α-KrF<sub>2</sub> (space group I4/mmm, no. 139), at 4 GPa; r²SCAN+D3(BJ); CBM effective mass: 0.93 m0
CaSbAsO6 (space group P312); DFT-PBEsol; CBM effective mass: 0.42 m0
Na3AlF6 (space group I4/mmm); DFT-PBEsol; CBM effective mass: 0.61 m0
rhombohedral K<sub>3</sub>TeO<sub>3</sub>F<sub>3</sub> (space group R3, no. 146); DFT-r2SCAN; CBM effective mass: 0.77 m0
orthorhombic C<sub>10</sub>H<sub>4</sub>F<sub>2</sub>O<sub>2</sub>S (space group Pnma, no. 62), at 6 GPa; r²SCAN+rVV10 (remark: doubtful: the result may have an error that comes from the set-up or the analysis); CBM effective mass: 2.21 m0
orthorhombic Br<sub>3</sub>F (space group Cmc2<sub>1</sub>, no. 36); HSE06+D3; CBM effective mass: 0.95 m0
triclinic Cu<sub>2</sub>HgSiS<sub>2</sub>TeSe (space group P1, no. 1); DFT-HSE06; CBM effective mass: 0.15 m0
orthorhombic C<sub>6</sub>H<sub>11</sub>AuCl<sub>2</sub>S<sub>3</sub> (space group P2<sub>1</sub>2<sub>1</sub>2<sub>1</sub>, no. 19), +2% uniaxial strain along [001]; HSE06+D3; CBM effective mass: 2.34 m0
C8H12 (space group C2/c); TASK; CBM effective mass: 1.41 m0
C4O2Se4 (space group P21/c), +1.5% biaxial strain in the (010) plane, other dimensions held; EV93; CBM effective mass: 2.15 m0
In2Al3P5 (space group R3m), -2% biaxial strain in the (0001) plane; DFT-PBEsol; CBM effective mass: 0.34 m0
C6H8B2Te4 (space group P-1); DFT (LDA); CBM effective mass: 1.80 m0
tetragonal FrK<sub>2</sub>NbO<sub>4</sub> (space group I-42m, no. 121); DFT-HSE06; CBM effective mass: 0.51 m0
rhombohedral NaCl<sub>3</sub> (space group R-3m, no. 166), -0.5% uniaxial strain along [1-100]; MS1 (remark: doubtful: the cells may differ in a second way, such as a distortion that only some of them made, so their differences needn't come from the stated change); CBM effective mass: 0.77 m0
rhombohedral Pb<sub>5</sub>S<sub>3</sub>SeTe (space group R3m, no. 160); DFT-r2SCAN (remark: doubtful); CBM effective mass: 0.17 m0
SrGeF (space group R-3m), +4.5% shear strain between [1-100] and [11-20]; DFT-r2SCAN; CBM effective mass: 0.09 m0
triclinic C<sub>14</sub>H<sub>12</sub>N<sub>2</sub>O<sub>4</sub> (space group P-1, no. 2), at 1.5 GPa; TASK (remark: doubtful: the cell's symmetry or starting geometry may have kept it from a lower structure); CBM effective mass: 2.88 m0
trigonal MgZn<sub>3</sub>S<sub>3</sub>Te (space group P3m1, no. 156); DFT (LDA); CBM effective mass: 0.15 m0
triclinic C<sub>20</sub>H<sub>14</sub>N<sub>2</sub> (space group P-1, no. 2), at 1 GPa; HSE06+D3; CBM effective mass: 2.72 m0
LiBi4Nb3O14 (space group C2/c), +1.5% shear strain between [001] and [010]; DFT-HSE06; CBM effective mass: 1.19 m0
orthorhombic BeCd<sub>3</sub>SeTe<sub>3</sub> (space group Amm2, no. 38); DFT-PBEsol; CBM effective mass: 0.09 m0
pyrite TiO<sub>2</sub>; DFT-r2SCAN; CBM effective mass: 0.82 m0; vs experiment: TiO2 (anatase, I41/amd): electron mass 1 m_e (smallest effective mass, slightly oxygen-deficient)
triclinic C<sub>3</sub>H<sub>5</sub>NS<sub>2</sub> (space group P-1, no. 2), at 3 GPa; HSE06+D3; CBM effective mass: 2.29 m0
LaYSn2Sb2O12 (space group P31m); TPSS; CBM effective mass: 0.51 m0
Al4B3Sb7 (space group Imm2); DFT-r2SCAN (remark: doubtful); CBM effective mass: 0.20 m0
triclinic C<sub>6</sub>H<sub>12</sub>Se<sub>2</sub> (space group P-1, no. 2); rVV10; CBM effective mass: 2.55 m0
Al7PAs6 (space group R3m); DFT (LDA); CBM effective mass: 0.38 m0
orthorhombic GaAl<sub>6</sub>P<sub>2</sub>As<sub>5</sub> (space group Imm2, no. 44); DFT-PBEsol (remark: doubtful); CBM effective mass: 0.34 m0
tetragonal Na<sub>5</sub>FCl<sub>4</sub> (space group I4/mmm, no. 139); DFT-r2SCAN; CBM effective mass: 0.48 m0
orthorhombic Rb<sub>2</sub>TaNbO<sub>6</sub> (space group Imm2, no. 44), on the lattice of K2TaNbO6; r²SCAN+rVV10; CBM effective mass: 0.48 m0
rhombohedral YTaNi<sub>2</sub>Sn<sub>2</sub> (space group R3m, no. 160); DFT-PBEsol; CBM effective mass: 0.43 m0
tetragonal LiSr<sub>2</sub>AuO<sub>4</sub> (space group P4/mmm, no. 123); DFT-r2SCAN; CBM effective mass: 1.09 m0